Calculations on zirconium substituting for gallium ($\mathrm{Zr_{Ga}}$) in zincblende AsGa (charge 0, spin 1/2, about D2 symmetry, nucleus: As with 4 Ga at 2.44 to 2.45 Å, 6.22 Å from the atom with the most spin, mean of 4 alike) with PBEsol on HSE06 geometries yield a quadrupole coupling constant e²qQ/h of ⁷⁵As of -5.10 MHz and a N↑ − N↓ in the atom's Voronoi cell of 0.005 electrons.